First-principles data

Calculations on polar orthorhombic (Pca21) Hf0.5Zr0.5O2 with Al on 6.25% of the cation sites and compensating vacancies on 1.56% of the O sites ((001) film at -3% biaxial strain, one quasi-random Hf15Zr15Al2O63 cell, lowest unconstrained path found for polarization reversal in 32 formula units) with r²SCAN (remark: not checked against measurements) yield a ferroelectric switching energy barrier of 31.9 meV per formula unit. Calculations on wurtzite AlN with Sc on 50% of the cation sites ((0001) film at -3% biaxial strain, one quasi-random Al24Sc24N48 cell, lowest unconstrained path found for polarization reversal in 48 formula units) with r2SCAN+rVV10 (remark: not checked against measurements) yield a ferroelectric switching energy barrier of 64.9 meV per formula unit. With LDA, we obtain for ZnO (wurtzite), Mg content 50% of cation sites (ε = 0% (biaxial), (0001) film, Zn₂₄Mg₂₄O₄₈ SQS supercell, collective wurtzite-to-wurtzite inversion via the layered-hexagonal geometry) (remark: not checked against measurements) a ferroelectric switching energy barrier of 177.2 meV per formula unit and a relative energy of the reversed state (initial state = 0, dopants not redistributed) of 0.0 meV per formula unit. Calculations on wurtzite AlN doped with Sc (16.7% of all cation sites), with the dopants restricted to alternating c-planes (Al₄₀Sc₈N₄₈ cell relaxed to zero stress, spatially uniform P reversal passing through the layered hexagonal configuration) with r2SCAN+rVV10 (remark: not checked against measurements) yield a ferroelectric switching energy barrier of 158.1 meV per formula unit and a relative energy of the reversed state (initial state = 0, dopants not redistributed) of 0.0 meV per formula unit. With HSE06 on r2SCAN+rVV10 geometries, we obtain for polar orthorhombic (Pca21) ZrO2 with Sc on 6.25% of the cation sites and compensating vacancies on 1.56% of the O sites ((111) film at +3% biaxial strain, one quasi-random Zr30Sc2O63 cell, uniform polarization reversal through the tetragonal structure) (remark: not checked against measurements; the polar phase is strongly distorted; probably an upper bound; the tetragonal structure is distorted) a ferroelectric switching energy barrier of 17.4 meV per formula unit. With HSE06 on r2SCAN+rVV10 geometries, we obtain for Be and Si co-doped wurtzite AlN (12.5% and 12.5% of cation sites, respectively) (stress-free, single Al₃₆Be₆Si₆N₄₈ special quasirandom structure, lowest-barrier path found without constraints for polarization reversal in 48 formula units) (remark: not checked against measurements) a ferroelectric switching energy barrier of 73.3 meV per formula unit. With r²SCAN, we obtain for polar orthorhombic (Pca21) Hf0.5Zr0.5O2 with Co on 6.25% of the cation sites and compensating vacancies on 3.12% of the O sites (stress-free, one quasi-random Hf15Zr15Co2O62 cell, uniform polarization reversal with oxygen crossing the cation planes, through Pbcm) (remark: not checked against measurements) a ferroelectric switching energy barrier of 166.1 meV per formula unit, a relative energy of the reversed state (initial state = 0, dopants not redistributed) of 20.2 meV per formula unit and a half of the polarisation reversal 2P_s along the c-axis of 70.1 μC/cm2. Calculations on AlN (wurtzite), In content 8.33% of cation sites (stress-free, single Al₄₄In₄N₄₈ special quasirandom structure, collective polarization reversal through the hexagonal-BN-like intermediate) with HSE06 on r2SCAN+rVV10 geometries (remark: not checked against measurements) yield a ferroelectric switching energy barrier of 265.7 meV per formula unit. Calculations on wurtzite AlN with La on 8.33% of the cation sites, with the dopants filling adjacent basal planes in turn (stress-free, Al44La4N48 cell, lowest unconstrained path found for polarization reversal in 48 formula units) with r²SCAN (remark: not checked against measurements) yield a ferroelectric switching energy barrier of 67.0 meV per formula unit. Calculations on Ce-doped polar orthorhombic Hf₀.₅Zr₀.₅O₂ (Pca2₁) with Ce on 6.25% of cation sites (Hf₁₅Zr₁₅Ce₂O₆₄ SQS (one configuration), (001) film strained biaxially by -3%, collective polarization reversal, o-t-o path) with GGA-PBEsol (remark: not checked against measurements) yield a ferroelectric switching energy barrier of 46.1 meV per formula unit, a relative energy of the reversed state (initial state = 0, dopants not redistributed) of 2.6 meV per formula unit and a half of the polarisation reversal 2P_s along the c-axis of 60.3 μC/cm2. With LDA, we obtain for polar orthorhombic (Pca21) ZrO₂ with Ca on 3.12% of the cation sites and compensating vacancies on 1.56% of the O sites ((111) film, -2% biaxial strain, Zr₃₁CaO₆₃ SQS cell, homogeneous polarization switching via Pbcm with O crossing the cation planes) (remark: not checked against measurements) a ferroelectric switching energy barrier of 119.8 meV per formula unit, a relative energy of the reversed state (initial state = 0, dopants not redistributed) of 0.2 meV per formula unit and a half of the polarisation reversal 2P_s along the c-axis of 64.2 μC/cm2. With r²SCAN, we obtain for cation-codoped polar orthorhombic HfO₂ containing Al (3.12% of cation sites) and Nb (3.12% of cation sites) (stress-free, single Hf₃₀AlNbO₆₄ special quasirandom structure, lowest-barrier path found without constraints for polarization reversal in 32 formula units) (remark: not checked against measurements) a ferroelectric switching energy barrier of 56.1 meV per formula unit. With GGA-PBEsol, we obtain for polar orthorhombic (Pca21) ZrO₂ with Al on 6.25% of the cation sites and compensating vacancies on 1.56% of the O sites (Zr₃₀Al₂O₆₃ SQS (one configuration), (001) film strained biaxially by -1%, collective polarization reversal, o-t-o path) (remark: not checked against measurements) a ferroelectric switching energy barrier of 40.9 meV per formula unit, a relative energy of the reversed state (initial state = 0, dopants not redistributed) of 38.1 meV per formula unit and a half of the polarisation reversal 2P_s along the c-axis of 46.2 μC/cm2. Calculations on polar orthorhombic (Pca21) HfO2 ((101) film at -1% biaxial strain, uniform polarization reversal through the tetragonal structure) with r²SCAN (remark: not checked against measurements) yield a ferroelectric switching energy barrier of 89.0 meV per formula unit and a half of the polarisation reversal 2P_s along the c-axis of 54.1 μC/cm2. Calculations on polar orthorhombic (Pca21) Hf0.5Zr0.5O2 with Si on 3.12% of the cation sites (stress-free, one quasi-random Zr16Hf15SiO64 cell, uniform polarization reversal with oxygen crossing the cation planes, through Pbcm) with r2SCAN+rVV10 (remark: not checked against measurements) yield a ferroelectric switching energy barrier of 158.1 meV per formula unit, a relative energy of the reversed state (initial state = 0, dopants not redistributed) of 2.2 meV per formula unit and a half of the polarisation reversal 2P_s along the c-axis of 71.7 μC/cm2. With HSE06 on r2SCAN+rVV10 geometries, we obtain for polar orthorhombic (Pca21) HfO₂ with Sr on 3.12% of the cation sites and compensating vacancies on 1.56% of the O sites (ε = -2% (biaxial), (111) film, Hf₃₁SrO₆₃ SQS supercell, uniform P reversal, spacer and polar layers trading places) (remark: not checked against measurements) a ferroelectric switching energy barrier of 49.5 meV per formula unit. Calculations on polar orthorhombic (Pca21) HfO₂ with Mg on 3.12% of the cation sites and compensating vacancies on 1.56% of the O sites ((001) film, -1% biaxial strain, Hf₃₁MgO₆₃ SQS cell, homogeneous polarization switching via Pbcm with O crossing the cation planes) with LDA (remark: not checked against measurements) yield a ferroelectric switching energy barrier of 152.8 meV per formula unit, a relative energy of the reversed state (initial state = 0, dopants not redistributed) of -0.1 meV per formula unit and a half of the polarisation reversal 2P_s along the c-axis of 66.2 μC/cm2. With r²SCAN, we obtain for polar orthorhombic (Pca21) HfO₂ with Al on 6.25% of the cation sites and compensating vacancies on 1.56% of the O sites ((111) film, equibiaxial strain 0%, one SQS realization (Hf₃₀Al₂O₆₃), lowest unconstrained path found for polarization switching in 32 f.u.) (remark: not checked against measurements) a ferroelectric switching energy barrier of 40.8 meV per formula unit. Calculations on polar orthorhombic (Pca21) HfO2 with Y on 6.25% of the cation sites, compensating vacancies on 1.56% of the O sites and uncompensated vacancies on 1.56% of the O sites (stress-free, one quasi-random Hf30Y2O62 cell, uniform polarization reversal with the polar and spacer layers swapping roles) with LDA (remark: not checked against measurements) yield a ferroelectric switching energy barrier of 56.5 meV per formula unit, a relative energy of the reversed state (initial state = 0, dopants not redistributed) of 8.6 meV per formula unit and a half of the polarisation reversal 2P_s along the c-axis of 55.3 μC/cm2. With r²SCAN, we obtain for Ti-doped polar orthorhombic HfO₂ (Pca2₁) with Ti on 6.25% of cation sites (stress-free, single Hf₃₀Ti₂O₆₄ special quasirandom structure, lowest-barrier path found without constraints for polarization reversal in 32 formula units) (remark: not checked against measurements) a ferroelectric switching energy barrier of 63.1 meV per formula unit. Calculations on cation-codoped polar orthorhombic HfO₂ containing Lu (12.5% of cation sites) and Nb (12.5% of cation sites) (all stresses relaxed to zero, one SQS model Hf₂₄Lu₄Nb₄O₆₄, homogeneous (not domain-wall) switching with polar and spacer layers swapped) with GGA-PBEsol (remark: not checked against measurements; another path to the same state is lower) yield a ferroelectric switching energy barrier of 72.4 meV per formula unit. Calculations on cation-codoped polar orthorhombic Hf₀.₅Zr₀.₅O₂ containing Sc (12.5% of cation sites) and Nb (12.5% of cation sites) (stress-free, single Hf₁₂Zr₁₂Sc₄Nb₄O₆₄ special quasirandom structure, lowest-barrier path found without constraints for polarization reversal in 32 formula units) with HSE06 on r2SCAN+rVV10 geometries (remark: not checked against measurements) yield a ferroelectric switching energy barrier of 41.1 meV per formula unit. Calculations on wurtzite AlN with Zn on 12.5% of the cation sites and Zr on 12.5% of the cation sites (stress-free, one quasi-random Al36Zn6Zr6N48 cell, lowest unconstrained path found for polarization reversal in 48 formula units) with GGA-PBEsol (remark: not checked against measurements) yield a ferroelectric switching energy barrier of 70.2 meV per formula unit. Calculations on orthorhombic Pca2₁ HfO₂ with Zr on 50% of cation sites, the dopants ordered in consecutive neighbouring cation planes perpendicular to the polar phase's a axis (Hf₁₆Zr₁₆O₆₄ cell at zero stress, coherent polarization reversal along the Pbcm pathway, O ions moving across the cation planes) with LDA (remark: not checked against measurements) yield a ferroelectric switching energy barrier of 148.2 meV per formula unit, a relative energy of the reversed state (initial state = 0, dopants not redistributed) of 0.0 meV per formula unit and a half of the polarisation reversal 2P_s along the c-axis of 66.6 μC/cm2.